{"formula": "CoNiCu2", "sg": "R-3m", "case": "(11-20) surface, 3.7 Å film", "xc": "HISS", "remark": "doubtful: the cells may be in different spin or electronic states, so their differences needn't come from the stated change", "density of states within about 0.2 eV of the Fermi energy [states/eV per atom]": 0.255, "spin polarization near the Fermi level [%]": -8.03, "largest atomic spin magnetic moment [Bohr magnetons]": 2.252}
{"formula": "MoRu6", "sg": "C2/m", "case": "(100) surface, 8.4 Å film", "xc": "optB88-vdW", "density of states within about 0.2 eV of the Fermi energy [states/eV per atom]": 1.123}
{"formula": "W-Ir-Pt compound W₂IrPt", "sg": "P4/mmm", "xc": "r2SCAN", "density of states within about 0.2 eV of the Fermi energy [states/eV per atom]": 0.545, "average Fermi velocity [10⁵ m/s]": 5.162}
{"formula": "titanium niobium carbide (TiNb₃C₃)", "sg": "R3m", "xc": "HSEsol", "density of states within about 0.2 eV of the Fermi energy [states/eV per atom]": 0.472}
{"formula": "Fe-Pd-Cu compound FePd₂Cu", "sg": "I4/mmm", "case": "(100) surface plane, 5.8-Å-thick slab", "xc": "r2SCAN", "density of states within about 0.2 eV of the Fermi energy [states/eV per atom]": 0.705, "spin polarization near the Fermi level [%]": -61.98, "largest atomic spin magnetic moment [Bohr magnetons]": 3.506}
{"formula": "yttrium scandium sulfide (YSc₅S₆)", "sg": "C2/m", "case": "(010) surface plane, 11.0-Å-thick slab", "xc": "PBEsol", "remark": "doubtful", "density of states within about 0.2 eV of the Fermi energy [states/eV per atom]": 0.435}
{"formula": "Ru-Pd-Ga compound RuPdGa₂", "sg": "P4/mmm", "xc": "LDA", "density of states within about 0.2 eV of the Fermi energy [states/eV per atom]": 0.262, "average Fermi velocity [10⁵ m/s]": 7.189}
{"formula": "titanium vanadium germanide (TiVGe)", "sg": "Pnma", "case": "(100) surface plane, 13.2-Å-thick slab", "xc": "r2SCAN", "remark": "doubtful: the cells may be in different spin or electronic states, so their differences needn't come from the stated change", "density of states within about 0.2 eV of the Fermi energy [states/eV per atom]": 0.698}
{"formula": "V-Cr compound V₅Cr₃", "case": "thin (110)-oriented layer, thickness ~8 Å, Fe replacing the outermost Cr atoms", "xc": "MS1", "density of states within about 0.2 eV of the Fermi energy [states/eV per atom]": 0.965}
{"formula": "Mo-Pt-Ni compound MoPtNi₂", "sg": "I-4m2", "case": "(100) surface plane, 5.4-Å-thick slab", "xc": "PBEsol", "density of states within about 0.2 eV of the Fermi energy [states/eV per atom]": 1.179}
{"formula": "Ti3VC2N2", "sg": "C2/m", "case": "(010) surface, 7.5 Å film", "xc": "r2SCAN", "remark": "doubtful: the average over energy may be far from the value at the Fermi level itself, and can even change the other way", "density of states within about 0.2 eV of the Fermi energy [states/eV per atom]": 0.464}
{"formula": "CaNbO3", "sg": "Pnma", "case": "(001) surface, 8.2 Å film", "xc": "r2SCAN", "density of states within about 0.2 eV of the Fermi energy [states/eV per atom]": 0.356}
{"formula": "In-Sn-Bi compound InSnBi", "case": "thin (100)-oriented layer, thickness ~9 Å, Hg replacing the outermost In atoms", "xc": "GAM", "density of states within about 0.2 eV of the Fermi energy [states/eV per atom]": 0.456}
{"formula": "Ti-V-Co compound Ti₃VCo₄", "sg": "P4/mmm", "case": "(110) surface plane, 8.3-Å-thick slab", "xc": "PBEsol", "density of states within about 0.2 eV of the Fermi energy [states/eV per atom]": 1.008, "spin polarization near the Fermi level [%]": 22.91, "largest atomic spin magnetic moment [Bohr magnetons]": 0.943}
{"formula": "La-Y-Zn-In compound LaYZn₂In₂", "sg": "P-3m1", "case": "(11-20) surface plane, 7.0-Å-thick slab", "xc": "vdW-DF3-opt2", "density of states within about 0.2 eV of the Fermi energy [states/eV per atom]": 1.052}
{"formula": "MoNiSi", "sg": "Pnma", "case": "(100) surface, 11.9 Å film", "xc": "r2SCAN", "density of states within about 0.2 eV of the Fermi energy [states/eV per atom]": 0.617}
{"formula": "Zr-Nb-Ga compound ZrNbGa", "sg": "P4/nmm", "case": "(100) surface plane, 5.7-Å-thick slab", "xc": "r2SCAN", "density of states within about 0.2 eV of the Fermi energy [states/eV per atom]": 1.053}
{"formula": "Ba-Sr-Ag compound BaSr₂Ag₆", "sg": "P6/mmm", "case": "(10-10) surface plane, 14.2-Å-thick slab", "xc": "r2SCAN", "remark": "doubtful", "density of states within about 0.2 eV of the Fermi energy [states/eV per atom]": 0.319}
{"formula": "HfZr4Zn5", "sg": "P4/mmm", "case": "(110) surface, 4.6 Å film", "xc": "PBEsol", "remark": "doubtful: this method may have relaxed the cell to another structure than the given one", "density of states within about 0.2 eV of the Fermi energy [states/eV per atom]": 1.407}
{"formula": "nickel antimonide (Ni₈Sb)", "sg": "I4/mmm", "xc": "r2SCAN", "density of states within about 0.2 eV of the Fermi energy [states/eV per atom]": 1.084, "spin polarization near the Fermi level [%]": -61.40, "largest atomic spin magnetic moment [Bohr magnetons]": 0.564}
{"formula": "vanadium chromium sulfide (V₂CrS₆)", "sg": "C2/m", "case": "isolated sheet, 2L", "xc": "GAM", "remark": "doubtful: the cells may differ in a second way, such as a distortion that only some of them made, so their differences needn't come from the stated change", "density of states within about 0.2 eV of the Fermi energy [states/eV per atom]": 0.381, "spin polarization near the Fermi level [%]": 85.52, "largest atomic spin magnetic moment [Bohr magnetons]": 2.803}
{"formula": "tantalum sulfide (Ta₂S₃)", "sg": "P2₁/m", "xc": "r2SCAN+SOC", "density of states within about 0.2 eV of the Fermi energy [states/eV per atom]": 0.421}
{"formula": "Sc-Zr-Ru-Ir compound ScZrRuIr", "sg": "F-43m", "case": "(110) surface plane, 4.5-Å-thick slab", "xc": "r2SCAN", "density of states within about 0.2 eV of the Fermi energy [states/eV per atom]": 0.439}
{"formula": "YHfP2", "sg": "R-3m", "case": "(11-20) surface, 3.8 Å film", "xc": "HSE06", "remark": "doubtful", "density of states within about 0.2 eV of the Fermi energy [states/eV per atom]": 0.380}